DFT results

Compound  System  Functional  Remark  ΔE_rxn per atom removed (overall reaction) [eV]
α-Al2O3(0001) slab with a fluorinated surface holding 15.3 F per nm²  reaction Al* + 3 F* + Hacnac(g) → Al vacancy + AlF2(acnac)(g) + HF(g) (acnac = 4-iminopent-2-en-2-olate) at a top Al atom (originally bonded to 3 O and 3 F), 1.37 nm² surface cell  HSE06-D3(BJ)//r2SCAN+rVV10  r2SCAN+rVV10 missed its lab check on which materials etch  3.51